a-InGaZnO (In:Ga:Zn = 1:3:6), Zn atom (neighbours O at 1.94, 1.98 and 2.05 Å; nearest metal Ga at 2.55 Å; 1.72 Å from the defect) at an O vacancy (charge +1; the missing O was bonded to 1 Ga and 2 Zn; nearest metals Ga at 1.6 Å, Zn at 1.7 Å, Zn at 2.6 Å, Ga at 3.0 Å and Zn at 3.7 Å) | LAK on r²SCAN geometries (remark: not checked against measurements; a learned potential made the glass; the isotropic part lacks core polarization; this form is never the stable one in HSE06) | ⁶⁷Zn Fermi contact coupling constant: 305 MHz | principal ⁶⁷Zn hyperfine coupling constant of smallest magnitude: 290 MHz | intermediate-magnitude principal value of the ⁶⁷Zn hyperfine tensor: 293 MHz | principal value of A(⁶⁷Zn) with the largest magnitude: 332 MHz
bare Ru(0001), gain peak (mostly the antisymmetric C-H stretch of CH3 bonded to N; the lower in wavenumber of 2 such) in the infrared difference spectrum (after less before, reacting groups only, field normal to the surface, 20 cm-1 line width) of the step Hf(NMe2)4 → Hf(NMe2)3* + NMe2*, 1.0 nm² cell | r²SCAN+rVV10 (remark: not checked against measurements; the product may have lower forms) | ΔIIR gained per cell (equal-height single line): 19 km/mol